Computed values

HfZrSiGeTe8, sheet
functional: DFT-PBE
mean electron effective mass: 0.51 electron masses

wurtzite BP (P63mc)
functional: GFN1-xTB (tight binding)
mean electron effective mass: 0.55 electron masses
experiment: BP (zincblende, F-43m): electron mass = 0.67 m_e (300 K)

matlockite-type BaFI, uniaxial strain ε = +1.6% along [100]
functional: mBJ
mean electron effective mass: 0.53 electron masses

InCu7O4 (C2/m), +3.6% biaxial strain in the (001) plane, other dimensions held
functional: optB88-vdW
mean electron effective mass: 1.00 electron masses

MgCdZnTe3 (P3m1)
functional: DFT-r2SCAN
mean electron effective mass: 0.13 electron masses

LuNaSSe (I41md), uniaxial strain ε = +0.5% along [110]
functional: PBE+rVV10L
mean electron effective mass: 0.37 electron masses

CsTlCl3 (Fm-3m), uniaxial strain ε = -2% along [111]
functional: DFT-PBE
mean electron effective mass: 0.32 electron masses

SnGeO2 (P4mm)
functional: rev-vdW-DF2
mean electron effective mass: 0.28 electron masses

Hf3Si3N8 (R-3m)
functional: rev-vdW-DF2
mean electron effective mass: 0.50 electron masses

CdI2, sheet, under an in-plane biaxial strain of +2%
functional: GLLB-SC
mean electron effective mass: 0.51 electron masses

SrAl6ZrO12 (C2), -3% (100) biaxial strain
functional: DFT-PBE
mean electron effective mass: 2.77 electron masses

orthorhombic GeS, ε_biax = +3.6% in the (100) plane, all other strains zero
functional: DFT (LDA)
mean electron effective mass: 0.27 electron masses